| Formula | Case | Theory | Remark | Bader charge of O (ground state) [e] | Bader charge of O (with the core hole, counting its charge) [e] | Adsorbate's gain of Bader electrons with the core hole (which overstates the charge transfer) |
|---|---|---|---|---|---|---|
| silanol-terminated SiO2 (α-cristobalite, (101) face) with 4.9 single ≡Si–OH sites per nm² | O atom (in C2F3O2; bonded to C, and to Si of the surface) of the adsorbed product of the step OH* + CF3COOH → O2CCF3* + H2O, coverage 0.61 × 10¹⁴ cm⁻² | r2SCAN on r2SCAN+rVV10 geometries | the product may have lower forms | -1.37 | -0.78 | 0.14 |